DFT results

1. ScPt2Sn [Fm-3m, no. 225], (111) face, top layer a half-occupied layer of Sn, then Pt: r²SCAN outward shift δz of outer Sn atoms with respect to mid-slab -0.14 angstrom